Q: What does r2SCAN+D3(BJ) give for a neutral Sb-on-P antisite (site 2 of 3) in orthorhombic In7P3As3Sb (No. 44) (28-site supercell, all Δμ = 0 relative to the elemental phases)?
A: The E_form is 0.48 eV.

Q: What does rev-vdW-DF2 give for rhombohedral Sc4Ru2ZnGa (No. 166) (remark: doubtful: it includes the strain energy of another functional's geometry)?
A: The formation energy is -0.57 eV per atom.

Task: estimate the r²SCAN result for monoclinic Na5InS4 (No. 11).
Answer: cell length a 6.769 angstrom, b-axis length 8.767 angstrom and c-axis lattice parameter 7.822 angstrom

Q: What does PBEsol+DMFT give for Cl incorporated on the O sublattice (site 7 of 7) in triclinic calcium manganese pyrophosphate (CaMnP2O7) (No. 2) (sublattice concentration 1/28)?
A: The max. long-lived d moment (PM state) is 4.868 μB and the largest instantaneous d-shell moment m_inst is 4.881 μB.